Simulation summary

DFT-LDA predicts that the Cd(In) defect (site 2 of 3) in In3GaTe4 (P3m1, no. 156) (doped with 16.7% cadmium) (remark: doubtful) has a cell spin magnetic moment of 0.001 μB and a largest atomic spin magnetic moment of 0.000 μB.
DFT-LDA predicts that a neutral I vacancy (site 2 of 2) in TaCl2I2 (Immm) (30-atom cell) has a cell spin magnetic moment of 0.995 μB and a largest atomic spin magnetic moment of 0.214 μB.
DFT-LDA predicts that the Va(In)^{0} defect in InGaSeTe (R3m, no. 160) (28-atom supercell, +1% in-plane biaxial strain, (0001)-oriented in the ordered crystal's frame) (remark: doubtful) has a cell spin magnetic moment of 0.003 μB and a largest atomic spin magnetic moment of 0.001 μB.
DFT (PBEsol) predicts that the Ga(Si) defect (site 1 of 2) in SnGe2Si3N8 (C2, no. 5) (1/6 substitution) has a cell spin magnetic moment of 0.998 μB and a largest atomic spin magnetic moment of 0.144 μB.
r2SCAN+D4 gives the F(i)^{0} defect in MgZnO2 (R-3m, no. 166) (calculated in a cell of 28 atoms) a cell spin magnetic moment of 1 μB and a largest atomic spin magnetic moment of 0.449 μB.
r2SCAN+rVV10 gives a neutral N vacancy in AlN (F-43m) (54-atom cell) a cell spin magnetic moment of 1 μB and a largest atomic spin magnetic moment of 0.016 μB.
PBE+D3 predicts that the Va(Cd)^{0} defect in hexagonal H2CdO2 (calculated in a cell of 30 atoms) has a cell spin magnetic moment of 2 μB and a largest atomic spin magnetic moment of 0.278 μB.
DFT (PBEsol) predicts that the N(O) defect (6-fold site) in A-type Y2O3 (P-3m1, no. 164) (doped with 16.7% nitrogen) has a cell spin magnetic moment of 1 μB and a largest atomic spin magnetic moment of 0.699 μB.
PBE+D3(BJ) predicts that N substituting for S (next to 3 Hf) in HfSnS4 (P-3m1) (1 in 16) (remark: doubtful) has a cell spin magnetic moment of 0.422 μB and a largest atomic spin magnetic moment of 0.098 μB.
DFT (PBEsol) gives the C(N) defect (site 1 of 8) in Sn3Ge3N8 (Pm, no. 6) (doped with 6.25% carbon) a cell spin magnetic moment of 1 μB and a largest atomic spin magnetic moment of 0.356 μB.
rev-vdW-DF2 predicts that a neutral C vacancy (site 1 of 2) in C (R-3m) (36-atom cell) (remark: doubtful: the moment doesn't fit the electron count, so bands are partly filled on this k-mesh) has a cell spin magnetic moment of 1.509 μB and a largest atomic spin magnetic moment of 0.230 μB.
DFT (PBEsol) gives the Nb(Hf) defect in HfTiO4 (I-4m2, no. 119) (1/5 substitution) (remark: doubtful) a cell spin magnetic moment of 0.117 μB and a largest atomic spin magnetic moment of 0.024 μB.
revPBE+D3 predicts that the Pb(Al) defect (next to 1 Al and 3 Te) in a sheet of Al2TeSe (1/18 substitution) (remark: doubtful: the moment doesn't fit the electron count, so bands are partly filled on this k-mesh) has a cell spin magnetic moment of 0.500 μB and a largest atomic spin magnetic moment of 0.063 μB.
DFT (PBEsol) predicts that the B(Si) defect (site 1 of 2) in HfSnSi2O8 (I-4m2, no. 119) (1/6 substitution) has a cell spin magnetic moment of 1 μB and a largest atomic spin magnetic moment of 0.157 μB.
PBE+rVV10L gives Sb substituting for Ti in tetragonal PbTiO3 (P4mm) (under +2% of biaxial strain in the (001) plane, 1 in 8) (remark: doubtful) a cell spin magnetic moment of 0.111 μB and a largest atomic spin magnetic moment of 0.033 μB.
r2SCAN meta-GGA predicts that the C(N) defect (site 5 of 8) in In3Ga2Al3N8 (Pm, no. 6) (doped with 6.25% carbon) (remark: doubtful: two programs disagree under PBEsol) has a cell spin magnetic moment of 0.997 μB.